DFT results

## α-quartz silicon dioxide
BKS (force field) results
ΔE relative to the rutile structure: 50.71 meV atom⁻¹